Computed values

Formula; Space group; Functional; Volume scaling exponent of the magnetic moment; Bulk modulus [GPa]
B₄Mn₃; Immm, No. 71; r2SCAN; 1.11; 239
Ga₃Ni₇; C2/m, No. 12; r2SCAN; 5.26; 196
Al₂NZr₃; P4₁32, No. 213; r2SCAN; 0.06; 148
MnMoP₂Sr; I4̄m2, No. 119; r2SCAN; 0.54; 75.3
Mg2CoN2; C2/m; r2SCAN; 0.15; 92.0
Y3Zn3Si; Imm2; r2SCAN; -1.01; 71.2
NbMnRuSn; F-43m; r2SCAN; 0.86; 172
BrGdO; P4/nmm, No. 129; r2SCAN+rVV10; 0.01; 24.7